First-principles data

Q: What does PW91 give for Br on the O site (site 2 of 3) in AlLaSrO₄ (I4mm) (1 of 20 replaced) (remark: doubtful: it includes the strain energy of another functional's geometry)?
A: The energy of substitution is 5.34 eV.